Calculated properties

Zn₃Cd₂In₂S₈ (#22) (-1.2% (001) biaxial strain) was studied in r²SCAN+SOC, where its E_strain equals 1.462 meV/atom and its ⟨σ_∥⟩ (tension positive) equals -0.855 GPa.